DFT results

Within SevenNet-0 (machine-learned potential), trigonal Au<sub>2</sub>In<sub>3</sub> (P-3m1) is found to have a shear modulus (Hill average) of 4.39 GPa, a Young's modulus (Hill average) of 12.71 GPa, an elastic constant C11 of 54.52 GPa, an elastic constant C12 of 40.48 GPa, an elastic constant C13 of 38.37 GPa and an elastic constant C33 of 40.09 GPa.

orthorhombic AlAsGaSb (Pmc2<sub>1</sub>) was studied in PET-OMat-S (machine-learned potential), where its shear modulus (Hill average) equals 31.96 GPa, its Young's modulus (Hill average) equals 79.94 GPa, its Poisson's ratio (Hill average) equals 0.251, its Vickers hardness (empirical estimate) equals 4.825 GPa, its longitudinal speed of sound in a polycrystal equals 4.599 km/s and its transverse speed of sound in a polycrystal equals 2.653 km/s.